According to PBEsol, TiFr$_2$Cl$_6$ (space group Fm$\bar{3}$m) has a volume of 31 Å³ per atom.

According to r2SCAN, ZnHgCdMg$_2$Te$_5$ (space group Cm) has a lowest optical phonon at the zone centre (negative if imaginary) of 25.31 cm⁻¹.

According to r2SCAN, TlKRb$_2$I$_4$ (space group P2/m) (+2.4% axial strain in the [100] direction) has a calculated smallest direct gap of 3.953 eV.

At the SevenNet-0 (machine-learned potential) level, VCu3 (space group Pm-3m) shows an energy of formation of 0.1 eV per atom.

According to HSE06, caesium hexachloroplumbate(IV) (Cs$_2$PbCl$_6$) (space group P$\bar{3}$m1) has a lattice constant a of 7.460 Å, a lattice constant c of 6.386 Å, a density of 3.700 g/cm³ and a mean distance to the nearest neighbour of 2.801 Å.

At the r2SCAN level, NiIr$_2$Co$_2$ (space group Cm) shows a density of states within about 0.4 eV of the Fermi level of 1.013 states/eV per atom, a spin polarisation near the Fermi level of -22.77 %, a highest zone-centre vibration of the computed cell of 236.7 cm⁻¹, a largest spin moment on one atom of 2.073 μB and an energy of mixing from Ir4Ni and Co4Ni in the I4/m structure of 25.35 meV/atom.

At the HSE06 level, SnHf$_2$N (space group P6$_3$/mmc) (constrained to the Hf$_2$GeN lattice) shows a lowest optical phonon at the zone centre (negative if imaginary) of 73.23 cm⁻¹.

At the PBEsol0 level, LiAuH2 (space group R-3m) (-3% uniaxial strain along [11-20], other dimensions held) shows an energy relative to the unstrained cell of 2.023 meV/atom and a uniaxial stress, positive in tension of -2.225 GPa.